MACE-MPA-0 (machine-learned potential) run on Ir3Co4 [No. 160] finished: enthalpy of formation = 0.08 eV atom⁻¹
PET-OMAD-S (machine-learned potential) run on Mg2Au2Ag3 [No. 12] finished: enthalpy of formation = -0.29 eV atom⁻¹
r2SCAN run on ScZrAl [No. 107] finished: enthalpy of formation = -0.34 eV atom⁻¹
HSE06 run on YScIr6B [F-43m] finished: enthalpy of formation = -0.84 eV atom⁻¹
HSE06 run on Cd2Zn6Se5STe2 [No. 8] finished: enthalpy of formation = -0.75 eV atom⁻¹
GAM run on Fe4NiPt5Cu2 [No. 139] (remark: doubtful: it includes the strain energy of another functional's geometry) finished: enthalpy of formation = -0.15 eV atom⁻¹
PET-OMat-S (machine-learned potential) run on VW2Si6 [Immm] finished: enthalpy of formation = -0.37 eV atom⁻¹
PET-OMAD-S (machine-learned potential) run on Cd4SeTe3 [No. 38] finished: enthalpy of formation = -0.41 eV atom⁻¹
PBEsol run on Tl2MnBr2Cl4 [I4/mmm] finished: enthalpy of formation = -0.95 eV atom⁻¹
HSE06 run on Cd3Hg2S4Te [Imm2] finished: enthalpy of formation = -0.53 eV atom⁻¹
MACE-MPA-0 (machine-learned potential) run on RhCoAl2 [No. 123] finished: enthalpy of formation = -0.83 eV atom⁻¹
PBEsol run on BaLuAuTe3 [No. 63] finished: enthalpy of formation = -1.18 eV atom⁻¹
HSE06 run on HfTiSi2O8 [Imm2] finished: enthalpy of formation = -3.00 eV atom⁻¹
HSE06 run on ullmannite-type IrBiSe finished: enthalpy of formation = -0.43 eV atom⁻¹
SevenNet-l3i5 (machine-learned potential) run on VCr5W2 [No. 5] finished: enthalpy of formation = -0.04 eV atom⁻¹
MACE-MPA-0 (machine-learned potential) run on Fe2PtNi6 [No. 12] finished: enthalpy of formation = -0.10 eV atom⁻¹